Calculated properties

a shorted capacitor of polar (Pca21) Hf0.5Zr0.5O2 (001) between Ti-ended TiN(111) electrodes, 8 cation planes thick, ordered alloy, rock-salt TiN strained to fit the film, abrupt single-domain model, polarization counted from cubic fluorite, with Ru in place of the metal of the electrode's first plane at its top interface, polarized away from the top interface, planes counted from the interface that the polarization points away from by r²SCAN+rVV10 (remark: not checked against measurements; the film became distorted at an interface) => out-of-plane polar cation–anion displacement in cation layer 2 0.22 Å, out-of-plane polar cation–anion displacement in cation layer 3 0.24 Å, out-of-plane polar cation–anion displacement in cation layer 4 0.24 Å, out-of-plane polar cation–anion displacement in cation layer 5 0.24 Å, out-of-plane polar cation–anion displacement in cation layer 6 0.24 Å, out-of-plane polar cation–anion displacement in cation layer 7 0.16 Å
slab of Pca2_1 Hf₀.₅Zr₀.₅O₂(001) in contact on both sides with the Si face of short-circuited CoSi₂(001) electrodes, 8 cation planes thick, ordered alloy, fluorite-type CoSi2 strained to fit the film, abrupt single-domain model, polarization counted from cubic fluorite, with 1/2 O removed for each outermost cation at its top interface, polarized away from the top interface, planes counted from the interface that the polarization points away from by r²SCAN+rVV10 (remark: not checked against measurements; the electrode is strained by up to 5.1%) => out-of-plane polar cation–anion displacement in cation layer 2 0.27 Å, out-of-plane polar cation–anion displacement in cation layer 3 0.28 Å, out-of-plane polar cation–anion displacement in cation layer 4 0.28 Å, out-of-plane polar cation–anion displacement in cation layer 5 0.28 Å, out-of-plane polar cation–anion displacement in cation layer 6 0.29 Å, out-of-plane polar cation–anion displacement in cation layer 7 0.27 Å
a shorted capacitor of polar (Pca21) Hf0.5Zr0.5O2 (001) between O-ended IrO2(100) electrodes, 8 cation planes thick, ordered alloy, rutile IrO2 strained to fit the film, abrupt single-domain model, polarization counted from cubic fluorite, with 1/2 O added for each outermost cation at its top interface, polarized toward the top interface, reached by spontaneous reversal from the opposite polarity, planes counted from the interface that the polarization points away from by r²SCAN+rVV10 (remark: not checked against measurements) => out-of-plane polar cation–anion displacement in cation layer 2 0.16 Å, out-of-plane polar cation–anion displacement in cation layer 3 0.23 Å, out-of-plane polar cation–anion displacement in cation layer 4 0.23 Å, out-of-plane polar cation–anion displacement in cation layer 5 0.24 Å, out-of-plane polar cation–anion displacement in cation layer 6 0.24 Å, out-of-plane polar cation–anion displacement in cation layer 7 0.23 Å
(001)-oriented polar orthorhombic ZrO₂ (space group Pca2_1) between short-circuited titanium-terminated TiN(111) electrodes, 8 cation planes thick, rock-salt TiN strained to fit the film, abrupt single-domain model, polarization counted from cubic fluorite, with 1/2 F added for each outermost cation at its top interface, polarized away from the top interface, planes counted from the interface that the polarization points away from by r²SCAN+rVV10 (remark: not checked against measurements) => out-of-plane polar cation–anion displacement in cation layer 2 0.25 Å, out-of-plane polar cation–anion displacement in cation layer 3 0.26 Å, out-of-plane polar cation–anion displacement in cation layer 4 0.26 Å, out-of-plane polar cation–anion displacement in cation layer 5 0.26 Å, out-of-plane polar cation–anion displacement in cation layer 6 0.25 Å, out-of-plane polar cation–anion displacement in cation layer 7 0.23 Å
ferroelectric orthorhombic (Pca2_1) Hf₀.₅Zr₀.₅O₂(001) sandwiched between RuAl(110) electrodes under short-circuit conditions, 8 cation planes thick, ordered alloy, CsCl-type RuAl strained to fit the film, abrupt single-domain model, polarization counted from cubic fluorite, with 1 O added for each outermost cation at its top interface, polarized toward the top interface, planes counted from the interface that the polarization points away from by r²SCAN+rVV10 (remark: not checked against measurements) => out-of-plane polar cation–anion displacement in cation layer 2 0.27 Å, out-of-plane polar cation–anion displacement in cation layer 3 0.28 Å, out-of-plane polar cation–anion displacement in cation layer 4 0.29 Å, out-of-plane polar cation–anion displacement in cation layer 5 0.29 Å, out-of-plane polar cation–anion displacement in cation layer 6 0.28 Å, out-of-plane polar cation–anion displacement in cation layer 7 0.29 Å